At the r²SCAN ΔSCF on r²SCAN+rVV10 geometries level, a surface In atom (bonded to 5 O; 1.5 Å below the adsorbate-free surface's top heavy atom) beside the adsorbed product of the step O-H* + Ta(NMe2)5 → O-Ta(NMe2)4* + HNMe2 on hydroxylated (111) surface of bixbyite-type In2O3 with a bridging OH coverage of 3.4 nm⁻² (θ = 0.56 nm⁻²) (remark: its lab check passed, but had no case like this; its calibration, in a metal, may not carry over; the product may have lower forms) shows an In 3d5/2 binding energy (referenced to the vacuum level of the adsorbate-free surface, calibrated to one measured line) of 448.66 eV.
According to PBE0-D3(BJ)/SMD//B3LYP-D4, the oxidative attack of H2O2 on the In–P bond of the In(OH)2(H2O)–PH2 cluster model of InP in water (no additional explicit water molecules, 1 M etchant, stepwise oxidation) (remark: this method missed its lab check; includes the metal's uptake of water; the metal may hold too few waters) has a Gibbs free energy of the product complex relative to the separated reactants at 25 °C of -297.2 kJ mol⁻¹.
At the G0W0@r²SCAN + r²SCAN+rVV10 relaxation energies level, Ru on Bi's site in rhombohedral Bi2Te3 (R-3m) (remark: spin-orbit coupling matters here, and is left out; less sure for a partly filled d or f shell; a charge may not be stable; not converged with the cell's size; not checked against measurements) shows a trap level Et − Ev (0/1-) of 0.34 eV.
At the r²SCAN level, an O atom (bonded to 1 Ga and 2 Zn; to 1 Ga and 3 Zn without the defect; 3.22 Å from the defect) at an O vacancy holding two H (charge +2; as one H on metal and a hydroxyl; the missing O was bonded to 1 In, 1 Ga and 1 Zn; nearest metals Ga at 1.7 Å, In at 2.3 Å, Zn at 2.4 Å, In at 3.3 Å and Zn at 3.4 Å) in amorphous indium gallium zinc oxide with an atomic ratio of In:Ga:Zn = 2:1:2 (remark: not checked against measurements; a learned potential made the glass; without the cell's charged background, about 0.2 eV higher per unit of positive charge; with the core hole its sign may differ) shows an initial-state O 1s binding energy relative to the average for oxygen in the defect-free film of -0.16 eV and a ΔEB(O 1s, initial state) with respect to the same site in the defect-free cell of -0.68 eV.
At the rev-vdW-DF2 level, SiHCl2 adsorbed on Ni/Si-terminated NiSi(111) precovered with 1.9 dmap per nm² (1.54 nm² cell, dmap: 1-dimethylamino-2-propoxide) (remark: this method missed its lab check on clean surfaces; the layer has a lower arrangement that the search missed; the clean surface's cell may differ in width) shows an adsorption energy relative to that on the clean surface (positive = destabilized) of -0.14 eV.
According to HSE, an O atom (bonded to 1 Si at 1.61 Å and 1 As at 1.83 Å with an angle of 114°; bonded to the added As; 3.0 Å into the amorphous SiO2 from the interface at the Si face (0001) of 4H-SiC) at a Si dangling bond (backed by three O) with As in place of the Si (charge 0; 4.7 Å into the amorphous SiO2 from the interface at the Si face (0001) of 4H-SiC) in a stack of SiO2 on the (0001) and (000-1) surfaces of 4H-SiC (remark: one small model of the interface) has an oxygen partial atomic charge (IAO scheme, ground state) of -0.87 e.
According to LDA, a bilayer of GaSe-type GaInS2 (S-In-Ga-S from the bottom) on ZrS2 sliding from AbC AccA to AbC BaaB stacking (site order bottom to top, uppercase = anion, coherently strained layers) (remark: not checked against measurements) has a lattice constant a of 3.634 Å, a change in the electrostatic potential step (top vacuum minus bottom vacuum) of -64.5 mV, a switchable 2D polarization (half the absolute change in out-of-plane dipole moment per unit area) of 0.286 pC/m, an energy barrier to sliding out of AbC AccA stacking of 24.61 meV per unit cell, a sliding barrier per area out of AbC AccA stacking of 2.152 meV/Å^2 and a sliding barrier out of AbC BaaB stacking of 3.50 meV per unit cell.
At the RPBE level, a defect pair of substitutional P and substitutional Si (P_Ge–Si_Ge) in α-germanium (at the measured lattice, charge +1, C3v symmetry, local vibrational mode: the highest of 3, shared by the defect's Si and P) shows a harmonic frequency calculated in the 64-atom host supercell with one k-point of 395 cm-1.
According to r²SCAN on r²SCAN+rVV10 geometries, a C atom (bonded to 3 H and N; one of 6 alike) of intact adsorbed HfCp(NMe2)3 on bare Al(111) (coverage 0.91 per nm²) has a ground-state q_Bader(C) of 0.36 e and a range (max − min) of C 1s shifts over like atoms in the initial-state approximation of 0.43 eV.
According to ωB97M-V//ωB97X-D3(BJ), the product complex (PC) for the ligand exchange Ta(CH3O)5(g) + SiH2Cl2(g) → Ta(CH3O)4Cl(g) + SiH2ClOCH3(g) (singlet state) (remark: not checked against measurements) has an enthalpy change from the free reactants at 298 K of -125.6 kJ mol⁻¹.
At the r²SCAN level, an O atom (neighbours Zn at 1.94 Å (which has 4 O), Zn at 1.97 Å (2 O), Ga at 1.97 Å (4 O), In at 2.15 Å (5 O); 3.28 Å from the defect) at an O vacancy holding one H (charge 0; as H on metal; the missing O was bonded to 1 In and 2 Zn; nearest metals Zn at 1.5 Å, Zn at 2.2 Å, In at 2.3 Å, Ga at 3.0 Å and Zn at 3.4 Å) in low-density a-InGaZnO4 (ρ = 5.53 g/cm³) (remark: not checked against measurements; a learned potential made the glass; it may ionize in a larger cell; this form is never the stable one in HSE06) shows a ¹⁷O isotropic hyperfine coupling constant of -32.9 MHz, a principal ¹⁷O HFCC (smallest in magnitude) of -26.0 MHz, a ¹⁷O hyperfine principal value (intermediate in magnitude) of -26.2 MHz and a ¹⁷O hyperfine coupling Azz (largest-magnitude principal value) of -46.6 MHz.
At the DD-PBE0 on HSE06 geometries level, a defect pair of a Si antisite on the Hf site and an O vacancy (Si_Hf–V_O) in zircon-type hafnium orthosilicate (charge state +1, total spin 1/2, point group approx. Cs) (remark: this charge is never the stable one) shows a sum of Hf atomic spin populations of 0.07 electrons, a sum of O atomic spin populations of 0.33 electrons and a sum of Si atomic spin populations of 0.60 electrons.
At the binary-encounter-Bethe (BEB) theory on G0W0 levels//ωB97X-D3(BJ) level, gaseous P(OH)2 (name: dihydroxophosphorus) (remark: not checked against measurements) shows a total electron-impact ionization cross section Q_ion(50 eV) of 6.85 Å², a total electron-impact ionization cross section Q_ion(70 eV) of 7.37 Å², a total electron-impact ionization cross section Q_ion(100 eV) of 7.31 Å², a total electron-impact ionization cross section Q_ion(200 eV) of 5.98 Å², a total electron-impact ionization cross section Q_ion(500 eV) of 3.60 Å² and a total electron-impact ionization cross section Q_ion(1000 eV) of 2.20 Å².
At the r²SCAN on HSE06 geometries level, a defect pair of an O substitutional on N and a Ti substitutional on Al (O_N–Ti_Al) in 2H-aluminum nitride (charge -1, spin 3/2, about C1 symmetry, nucleus: O with 3 Al at 1.80 to 1.91 Å and 1 Ti at 2.16 Å, part of the defect, 2.16 Å from the atom with the most spin) shows an oxygen-17 quadrupole coupling constant (QCC) of 1.59 MHz and a spin-up minus spin-down electron count in the atom's Voronoi cell of 0.131 electrons.
According to HSE, a vacancy of In beside an adatom of H in free-standing monolayer InSe (remark: one charge is never the lowest in HSE06 (negative U); a lower state was found; such values missed their lab check) has a trap level Et − Ev (2+/1+) of 0.31 eV, a trap depth Ec − Et (2+/1+) of 1.96 eV and a (+2/+1) charge transition level relative to the vacuum level of -6.13 eV.
At the LAK on r²SCAN geometries level, an O atom (bonded to 1 In and 2 Ga at 1.90 to 2.10 Å) in amorphous indium-gallium oxide (1:2 In:Ga) (defect-free, melt-quenched sample 4) (remark: such values missed their lab check; a learned potential made the glass) shows a ¹⁷O quadrupolar coupling constant C_Q of 5.05 MHz.
At the PBEsol on HSE06 geometries level, an O vacancy with added 2 H (charge +4; 1.4 Å into the amorphous Al2O3 from the interface; nearest its centre are O at 1.8 Å, H at 2.2 Å and O at 2.2 Å) in a stack of amorphous Al2O3 on amorphous SiO2 (remark: atoms' shifts narrowly missed their lab check; one small model of the interface; includes a wider rearrangement of the stack; an unsure alignment; the passivant doesn't stay bonded at the defect) shows a defect-induced Al 2p BE shift in the initial-state approximation (one atom, 4.3 Å from the defect center) of 2.59 eV, a defect-induced O 1s BE shift in the initial-state approximation (one atom, 4.5 Å from the defect center) of 1.95 eV, a defect-induced Al 2p BE shift in the initial-state approximation (one atom, 4.8 Å from the defect center) of 1.98 eV, a defect-induced O 1s BE shift in the initial-state approximation (one atom, 4.8 Å from the defect center) of 1.60 eV, a defect-induced Al 2p BE shift in the initial-state approximation (one atom, 5.7 Å from the defect center) of 1.66 eV and a defect-induced O 1s BE shift in the initial-state approximation (one atom, 5.7 Å from the defect center) of 1.21 eV.
At the rev-vdW-DF2//r²SCAN+rVV10 level, Ta(NMe2)5 adsorbed on hydroxylated hexagonal La2O3(0001), with 10.0 OH per nm² (molecular adsorption, coverage 0.83 nm⁻²) (remark: not checked against measurements; one of several forms of this termination; the surface is metastable, as it has a lower form; a bond of the surface opens) shows an adsorption energy, negative when adsorption is favourable of -1.07 eV.
According to HSE06 on r²SCAN geometries, an O atom (bonded to 4 Zn; 2.70 Å from the defect) at interstitial H (charge -1; as H on metal; nearest metals Zn at 1.8 Å, Zn at 1.8 Å, Zn at 2.6 Å, Zn at 2.8 Å and Zn at 2.8 Å) in amorphous gallium-zinc oxide (1:5 Ga:Zn) (remark: such values missed their lab check; a learned potential made the glass; usually not the lowest form at this charge) has a ¹⁷O quadrupolar coupling constant C_Q of 2.67 MHz.
At the HSE level, interstitial Pd in orthorhombic Sb2Se3 (Pnma) shows a closest palladium–antimony distance, charge state +4 of 2.55 Å, a closest palladium–selenium distance, charge state +2 of 2.49 Å, a closest palladium–selenium distance, charge state 0 of 2.45 Å and a closest palladium–selenium distance, charge state -2 of 2.57 Å.
At the r²SCAN+rVV10 level, the Bi monomer on monolayer WSe2 shows a shortest distance to an Se atom at the most stable adsorption site of 3.66 Å, a height above the topmost atom of the clean surface at the most stable adsorption site of 3.13 Å, a Bader charge at the most stable site of 0.08 e and a size of the adatom's Hirshfeld spin moment at its lowest-energy binding site of 2.65 μ_B.
At the LAK on r²SCAN geometries level, an O atom (bonded to 4 Zn; 3.68 Å from the defect) at interstitial H (charge +1; as a hydroxyl; nearest metals In at 2.5 Å, Zn at 2.5 Å, Zn at 2.6 Å, Zn at 2.8 Å and Zn at 2.8 Å) in amorphous indium-zinc oxide (1:5 In:Zn) (remark: such values missed their lab check; a learned potential made the glass; includes a lasting rearrangement of the glass) shows a ¹⁷O quadrupolar coupling constant C_Q of 3.17 MHz.
At the r²SCAN + T-matrix and Boltzmann transport level, a Cl substitutional on P (Cl_P) in 3C-gallium(III) phosphide (neutral, Cl relaxed off-center, defect concentration 1 × 10²⁰ cm⁻³) (remark: this method missed its lab check; rough, as an atom is too loosely held to be harmonic) shows a ⟨τph-def⁻¹⟩ at 0.5 THz (mass difference only) of 3.7e-05 ns⁻¹, a ⟨τph-def⁻¹⟩ at 1 THz (mass difference only) of 0.00065 ns⁻¹, a ⟨τph-def⁻¹⟩ at 1.5 THz (mass difference only) of 0.0038 ns⁻¹, a ⟨τph-def⁻¹⟩ at 2 THz (mass difference only) of 0.016 ns⁻¹ and a ⟨τph-def⁻¹⟩ at 3 THz (mass difference only) of 0.16 ns⁻¹.
At the r²SCAN level, GaAlAs2 (P-4m2) with C on 1.56% of the As sites (3.4×10²⁰ cm⁻³) (ordered alloy, periodic array of neutral dopants, at the undoped r2SCAN lattice, no spin-orbit coupling) (remark: the same calculation in HSE06 missed its lab check) shows a computed band gap change of the undoped host at the same hole concentration in a jellium background of 0.007 eV, an increase in the optical gap ΔEg,opt (undoped host, equal hole density in jellium) of 0.173 eV, a m*_opt (undoped host + jellium, same hole concentration) of 0.469 m_e and an unscreened plasma frequency ħω_p (undoped host, same hole density, compensating jellium) of 1.00 eV.